DFT results

| Crystal | Symmetry | Theory | Remark | net magnetic moment μ [μB per atom] |
|---|---|---|---|---|
| Ba4Ni3O9 | P-6m2, #187 | r2SCAN+U | - | 0.00 |
| PbPd2Sr5 | I4/mcm, #140 | DFT (r2SCAN) | - | 0.00 |
| Ca2IrO6Sc | C2/m, #12 | DFT (r2SCAN) | - | 0.20 |
| EuF6H2Sr | P4mm, #99 | DFT (r2SCAN) | the magnetic order is undecided | 0.70 |